Simulation summary

| Crystal | Case | Method | Remark | E(+5/+4) − EV, with EV of amorphous InGaZnO₄ [eV] |
|---|---|---|---|---|
| C on O's site near the interface of amorphous SiO2 on amorphous InGaZnO4 | 2.5 Å into the amorphous InGaZnO4 from interface 2 | HISS | one site in one model; a metastable level in HSE06; includes a wider rearrangement of the stack; an unsure charge correction; the same calculation in HSE06 missed its lab check | 1.08 |